Computed values

Within LAK, SnPb2SiO8 in P2 (remark: doubtful: it includes the strain energy of another functional's geometry) is found to have a ΔEf of -1.67 eV atom⁻¹. Within SevenNet-l3i5 (machine-learned potential), β-Ge3N4 is found to have an atomic volume of 12.7 Å^3/atom. The (001) surface of α-PbF2 in Pnma (15.3 Å film) was studied in MACE-MPA-0 (machine-learned potential), where its surface energy σ equals 0.19 J/m2. Within LDA, W in Im-3m is found to have an average DOS within approximately ±0.2 eV of the Fermi level of 0.466 states/eV per atom and an average Fermi velocity of 8.247 10⁵ m/s.